Computed values

corundum (alumina), complex of O-site Cl and Al-site Zr, charge 0, spin 1, about C1 symmetry, nucleus: Zr with 5 O at 2.11 to 2.31 Å and 1 Cl at 2.35 Å, part of the defect and with the most spin; DD-PBE0 on HSE06 geometries (remark: the ground state is unsure); site spin magnetisation (Voronoi-cell integration) 1.292 electrons
amorphous phase of In-Ga-Zn-O with 1:2:1 cation stoichiometry, O atom (of a hydroxyl; neighbours In at 2.15 Å (which has 6 O), In at 2.36 Å (6 O), In at 2.47 Å (6 O); H at 0.972 Å; 0.97 Å from the defect) at interstitial H (charge -1; as a hydroxyl; nearest metals In at 2.7 Å, In at 2.9 Å, Ga at 3.1 Å, Ga at 3.2 Å and In at 3.2 Å); r²SCAN ΔSCF (remark: a learned potential made the glass; metals trap two of the electrons, and in HSE06 such forms are almost never as stable as charge +1; includes a lasting rearrangement of the glass; without the cell's charged background, about 0.2 eV higher per unit of positive charge); O 1s core-level binding energy shift relative to the O average in the defect-free film 1.05 eV
clean β-Ga2O3(010) surface, Al atom (in C2H6Al; bonded to 2 C, and to 2 O of the surface) of reacted AlMe3 (split into C2H6Al (on Ga and O) and CH3 (on Ga)), θ = 0.73 nm⁻²; HSE06 ΔSCF on r²SCAN+rVV10 geometries (remark: not checked against measurements; the surface is metastable, as it has a lower form; other products may be lower); Al 2p3/2 core-level shift vs. Al bonded to 3 C in gas-phase Al(CH3)3 0.78 eV
the reaction SiH2I2* → SiH2I* + I* on Ni/Si-terminated NiSi(111) precovered with 1.9 Me-amd per nm², 1.54 nm² cell, Me-amd: N,N'-dimethylacetamidinate; rev-vdW-DF2 (remark: this method missed its lab check on clean surfaces' barriers; the saddle has no imaginary mode on a rigid slab; the layer rearranges into a higher form than its reference, and a lower one may exist; the search may have missed a lower arrangement of the layer; the barrier may be too low, as DFT didn't follow the whole path); transition-state energy relative to the gas-phase reactant -0.86 eV
indium zinc oxide (amorphous, 1 In per 5 Zn), O atom (bonded to 1 In and 3 Zn; 3.52 Å from the defect) at an O vacancy holding one H (charge -1; as H on metal; the missing O was bonded to 1 In and 3 Zn; nearest metals Zn at 1.9 Å, Zn at 2.0 Å, Zn at 2.1 Å, In at 2.6 Å and Zn at 3.1 Å); r2SCAN (remark: such values missed their lab check; a learned potential made the glass; metals trap two of the electrons, and in HSE06 such forms are almost never as stable as charge +1); oxygen-17 quadrupolar coupling C_Q -3.21 MHz; asymmetry ηQ of the quadrupole coupling tensor 0.89
hydroxylated monoclinic HfO2(001), with 7.6 bridging OH per nm², Mo atom (bonded to 2 O and 2 Cl, and to O of the surface) of intact adsorbed MoO2Cl2, coverage 0.95 per nm²; r²SCAN on r²SCAN+rVV10 geometries; Bader effective charge of molybdenum in the ground state 2.58 e
amorphous Ga-Zn oxide (Ga:Zn = 5:1), Ga atom (bonded to 4 O; 2.66 Å from the defect) at interstitial H (charge -1; as H on metal; nearest metals Ga at 1.7 Å, Ga at 1.9 Å, Ga at 2.7 Å, Ga at 3.3 Å and Ga at 3.4 Å); LAK on r²SCAN geometries (remark: such values missed their lab check; a learned potential made the glass; usually not the lowest form at this charge); C_Q(⁷¹Ga) 17.4 MHz
thermal Pt(CH3)2(cod)/NH3/H2 ALD process for Pt on Pt(111), doses: 10 Pa for 2 s then 100 Pa for 10 s then 100 Pa for 10 s, with 5 s purges, cod: 1,5-cyclooctadiene; a mean-field microkinetic model on rev-vdW-DF2 (worse than guessing on published processes) (remark: this model missed its lab check; the precursor already loosens a ligand as it lands; the model has no sink for the precursor's carbon, so any that stays limits growth; self-limited growth); net growth per cycle of platinum at a deposition temperature of 400 °C 2.4 atoms/nm²
Al4Sb3As [P-43m], Al-site Ba, alloy with ordered site occupancies, growth conditions best suited to forming the defect, μ_Ba − μ_Ba(elemental) = -2.43 eV, μ_Al − μ_Al(elemental) = -0.35 eV; r²SCAN+rVV10 with HSE06 band edges (remark: not converged with the cell's size; not checked against measurements); ΔEf(q = +3) with the Fermi energy at the VBM 3.08 eV; ΔEf(q = +1) with the Fermi energy at the VBM 2.74 eV; ΔEf(q = 0) with the Fermi energy at the VBM 2.91 eV; ΔEf(q = -1) with the Fermi energy at the VBM 3.58 eV; defect formation energy E^f for a mid-gap Fermi level 2.87 eV
Ge(111) covered by 1 ML Br (one per top Ge atom), etch step (*Ge)2GeBr2 + HCl(g) → (*Ge)GeBr2Cl + *GeH (HCl breaking the Ge-Ge back bond; once the site has reacted with 1 Br2), 1.25 nm^2 surface supercell; r²SCAN+rVV10 (remark: this method missed its lab check on barriers; a barrierless path may exist; a higher saddle may lie on the way; an adsorbed atom starts beneath the surface; includes the strain of a crowded layer; other bonds change too; the path was followed in a higher electronic state; the saddle covers only a later part of the step; the saddle covers only part of the step); reverse activation energy 0.86 eV
solid Al(C8H11N2)2(Me) (C8H11N2 has SMILES CC(C)N=Cc1ccc[n-]1), molecular crystal, space group P21/c, Z = 8 in the primitive cell; rev-vdW-DF2; mean distance between bonded aluminum and nitrogen atoms 2.007 Å; mean distance between bonded aluminum and carbon atoms 1.992 Å; shortest non-bonded C...H distance between molecules 2.65 Å; shortest intermolecular hydrogen–hydrogen contact distance 2.08 Å; shortest intermolecular carbon–carbon contact distance 3.51 Å; shortest non-bonded Al...C distance between molecules 4.10 Å
alpha-quartz silica, complex of Si-site P and Si-site Sn, charge 0, spin 1/2, about C1 symmetry, nucleus: Sn with 4 O at 1.96 to 2.17 Å, part of the defect and with the most spin; HSE06; site spin magnetisation (Voronoi-cell integration) 0.478 electrons; s-orbital spin population in the atom's PAW sphere 0.331 electrons; p-orbital spin population in the atom's PAW sphere 0.101 electrons; d-projected spin magnetization within the atom's PAW sphere 0.011 electrons; f-orbital spin population in the atom's PAW sphere 0.013 electrons
cubic boron arsenide, B-site Na, q = -2, off-site relaxation to a geometry resembling Na_i + neighboring vacancy, w/o free-carrier scattering; HSE06 (partly with r²SCAN force constants) + T-matrix and Boltzmann transport (remark: the same calculation in r2SCAN missed its lab check on dopants that give free carriers; rough, as it's largely extrapolated to long waves; from a small supercell, whose images affect the defect strongly; rough, as a distortion around the defect is nearly unstable); κL at 300 K with 1 × 10²¹ defects/cm³ 32.0 W m-1 K-1
the reaction CH3CH2I* → CH2CH2I* + H* on Mo(110) precovered with 2.9 (CH3)3CN per nm², 1.75 nm² cell; rev-vdW-DF2 (remark: this method missed its lab check on clean surfaces' barriers; the barrier may be too high, as the path starts above the reactants' lowest state; the path may rise further; any barrier to entering the layer is left out; only an estimate, as no saddle converged; further bonds break past the saddle); transition-state energy relative to the gas-phase reactant -0.22 eV
Si3Ge (P-4m2) with Pb on 2.08% of the Si sites (7.5×10²⁰ cm⁻³), ordered alloy, periodic array of neutral dopants, site beside 2 Si and 2 Ge, at the undoped r2SCAN lattice, site symmetry mm2, no spin-orbit coupling; LAK on r²SCAN geometries (remark: not checked against measurements; another form is close in energy, and other methods may prefer it); host-band free-carrier count per dopant 0.00
monoclinic zirconia, complex of Zr-site Ca and a vacant O site, global-minimum configuration found for each charge state; r2SCAN (remark: the supercell may bias an open shell's anisotropy; not checked against measurements); strain derivative of the defect formation energy, dE_f/dε, for biaxial tension in the (001) plane, q = -1, EF at the VBM -84 meV/%; dE_f/dε (uniaxial stress ∥ [100], tensile ε > 0, q = -1, EF = E_VBM) -79 meV/%
TaN [P-62m], Ca on Ta's site, the lowest of the inequivalent sites; optB86b-vdW on r²SCAN geometries (remark: not checked against measurements; may not be converged with the cell's size); Ca impurity formation energy, referenced to bulk Ca and bulk Ta 0.36 eV
(2×1)-reconstructed Si(100) surface with each dimer atom capped by a single H, band of the C-N stretch of N bonded to C and Mo (mixed with the rock of CH3 bonded to C; skeletal bend at C bonded to three C and N; the 2nd highest in wavenumber of 3 such; one mode per cell) at the reacting site after the step Si-H* + Mo(NtBu)2(NMe2)2 → Si-Mo(NtBu)2(NMe2)* + HNMe2, supercell cross-section 1.2 nm²; PBEsol (remark: the product may have lower forms); average bond length for the stretching mode 1.444 Å
S diffusion along the coincidence interface of Cu(111) with Al-terminated wurtzite AlN(0001), matched at 13:9 surface cells, rotated by 13.9°, AlN strained by -2.2% and -2.2%; PBEsol (remark: the same calculation in r2SCAN missed its lab check; an idealized interface); energy of substitutional S relative to the lowest-energy S configuration there 0.00 eV; energy of the S–vacancy pair on the Cu lattice sites above the S ground-state configuration there 0.77 eV; energy of the S interstitial/interstitialcy relative to the lowest-energy S configuration there 1.49 eV
F on O's site in amorphous Ga-Zn oxide (Ga:Zn = 1:1), mean over sites; r2SCAN (remark: a learned potential made the glass; not checked against measurements; a lower hop is often missed; one hop doesn't show how mobile it is); lowest Em for one F hop, q = +1 1.51 eV
solid Al(CNtBu)(tBu)3, molecular crystal, space group P21/c, 8 formula units per primitive cell; rev-vdW-DF2; mean distance between bonded aluminum and carbon atoms 2.051 Å; shortest intermolecular hydrogen–hydrogen contact distance 2.19 Å; shortest non-bonded C...H distance between molecules 2.84 Å; shortest intermolecular carbon–carbon contact distance 3.68 Å
the reaction CH3CH2I* → C2H5* + I* on Ir(111) precovered with 7.8 CO per nm², 1.03 nm² cell; harmonic transition-state theory on RPBE//rev-vdW-DF2 (remark: the barrier may be too high, as the path starts above the reactants' lowest state; the layer rearranges into a higher form than its reference, and a lower one may exist; any barrier to entering the layer is left out; further bonds break past the saddle); log10 of the reactive sticking coefficient at 300 °C, neglecting site blocking by the layer -21.3
gaseous MoHCpCl2; ωB97X-D3(BJ); magnitude of the dipole moment 6.19 D
TiCl4* on Al-terminated Al3Ti(110) precovered by CH3CH(CH2)CH3* at 3.6 nm⁻², cell cross-section 1.4 nm^2; r²SCAN+rVV10//rev-vdW-DF2 (remark: the same calculation in rev-vdW-DF2 missed its lab check on clean surfaces); ΔE_ads (negative for stable adsorption) -0.59 eV
Au2 adsorbed on single-layer 1T-SnS2, most stable structure located, not reacted with the substrate; r²SCAN+rVV10 (remark: this method missed its lab check; rests on an intact structure that is metastable against reacting with the surface); average adatom–adatom binding energy per atom of the cluster, isolated-adatom reference (positive = attractive) 0.47 eV; energy required to detach a single atom from the cluster onto the bare surface as an isolated adatom 0.93 eV
adsorbed SiH2I2 on fluorinated bixbyite-phase Y2O3(111) with a bridging F density of 3.1 nm⁻², intact molecule, surface coverage 0.52 nm^-2; RPBE-D3//r²SCAN+rVV10 (remark: not checked against measurements; at best metastable, as a reacted form is lower in r2SCAN+rVV10); binding energy to the surface (negative if bound) -1.06 eV
amorphous In-Ga oxide (In:Ga = 1:2), O atom (bonded to 3 Ga at 1.80 to 1.98 Å), defect-free, quenched sample 4; HSE06 on r²SCAN geometries (remark: such values missed their lab check; a learned potential made the glass); oxygen-17 quadrupolar coupling C_Q 4.85 MHz
reaction H2* → 2 H* on Ru/Si-terminated CsCl-type RuSi(110) precovered with 8.2 Cl per nm², cell cross-section 0.97 nm^2; RPBE//rev-vdW-DF2 (remark: the layer has a lower arrangement that the search missed; the surface itself rearranges; the search may have missed a lower arrangement of the layer); transition-state energy relative to the gas-phase reactant 0.83 eV; change in transition-state energy from the clean surface, with both energies relative to the gas 0.86 eV
indium gallium oxide (amorphous, 1 In per 5 Ga), O atom (neighbours Ga at 1.89 Å (which has 4 O), Ga at 1.92 Å (4 O), Ga at 1.96 Å (4 O); H at 2.20 Å; 1.86 Å from the defect) at an O vacancy holding one H (charge +1; as H on metal; the missing O was bonded to 3 Ga; nearest metals Ga at 1.8 Å, Ga at 1.9 Å, Ga at 2.2 Å, Ga at 3.6 Å and Ga at 3.8 Å); HSE06 ΔSCF on r²SCAN geometries (remark: not checked against measurements; a learned potential made the glass; without the cell's charged background, about 0.2 eV higher per unit of positive charge); O 1s core-level binding energy shift relative to the O average in the defect-free film 0.28 eV
gallium nitride, complex of Ga-site In and Ga-site Mn, charge +1, spin 3/2, about C1 symmetry, nucleus: Ga with 4 N at 1.92 to 1.95 Å, 3.26 Å from the atom with the most spin; r²SCAN on HSE06 geometries; nuclear quadrupole coupling constant (NQCC) of gallium-69 10.6 MHz; site spin magnetisation (Voronoi-cell integration) 0.015 electrons
Mg3CdTe4 [P-43m], Cd-site As, chemically ordered alloy; HSE06 (remark: spin-orbit coupling matters here, and is left out; the host's gap may be too narrow); (+1/0) level relative to the valence band maximum 1.61 eV; (+1/0) level's depth below the conduction band minimum 1.14 eV; (0/-1) level relative to the valence band maximum 1.98 eV; (0/-1) level's depth below the conduction band minimum 0.77 eV
gallium phosphide, Ga-site Tc, defect charge -1, electron spin 1/2, point symmetry close to C_3v; PBEsol on HSE06 geometries; net spin magnetization summed over all Ga sites 0.25 electrons; net spin magnetization summed over all P sites 0.34 electrons; net spin magnetization summed over all Tc sites 0.42 electrons